DFT results

formula; space group; system; theory; result
AgYO2; P63/mmc, no. 194; -; HSEsol; theoretical band-gap energy 3.94 eV
Au2SiP2; Cmcm, no. 63; under 4.5 GPa; r2SCAN meta-GGA; average volume per atom 18.9 Å^3/atom
InBiNF; P3m1, no. 156; -; PBE+D3(BJ); average volume per atom 19.3 Å^3/atom
GeSi2O6; C2, no. 5; (001) in-plane biaxial strain of +0.8%; DFT (PBEsol); theoretical band-gap energy 4.42 eV